DFT results

Calculations on the initial uptake of tricarbonyl(trimethylenemethane)ruthenium after the inhibitor butylamine (100 Pa; a full layer wherever it stays) on bare Ru(0001) versus methylated amorphous SiO2 (a model of SiOCH), with 2.8 Si-CH3 and 1.4 OH per nm² (precursor at 10 Pa) with transition-state theory on optB88-vdW//r2SCAN+rVV10 (no better than guessing on published processes) (remark: r2SCAN+rVV10 missed its lab check on sticking probabilities; first steps on ideal surfaces, not a film's selectivity; one patch of a glass that a learned potential made; the slab may have a lower form; this approach missed its lab check on selectivity; uptake on Ru(0001) is rough; uptake on SiOCH may be too low) yield a base-10 logarithm of the uptake rate on Ru(0001) relative to SiOCH at 150 °C of 4.4.